Computed values

compound, space group, case, method, average nearest-neighbour interatomic distance [Å], mean transverse normal strain [%]
H, I4/mmm, -1.2% uniaxial strain along [001], rev-vdW-DF2, 0.751, 0.479